DFT results

- Cu2O(100) with 5.6 bridging OH per nm² (a model of copper's native oxide), tricarbonyl(trimethylenemethane)ruthenium adsorbed on a full inhibitor layer of bis(dimethylamino)dimethylsilane (bound by SiMe2(NMe2)2 + H* → SiC4H12N* + C2H7N; 1.4 per nm²), less one molecule per cell,, 1.43 nm² cell: transition-state theory on optB88-vdW//r2SCAN+rVV10 (remark: not checked against measurements; with estimated vibrations) E$_{a}$(molecular desorption, 250 °C) in the Arrhenius rate law 0.71 eV, 150 °C rate constant for desorption as the intact molecule, as log10(k/s⁻¹) 9.1, 250 °C rate constant for desorption as the intact molecule, as log10(k/s⁻¹) 10.8, 350 °C rate constant for desorption as the intact molecule, as log10(k/s⁻¹) 11.8
- bare Rh(111), Cl atom (in Cl3Ti; bonded to Ti) of the adsorbed product of the step TiCl4 → TiCl3* + Cl*, coverage 1.01 per nm²: PBEsol ΔSCF on r2SCAN+rVV10 geometries (remark: its lab check passed, but had no case like this; the product may have lower forms) BE(Cl 2p3/2) relative to the Fermi edge with single-line experimental calibration 197.99 eV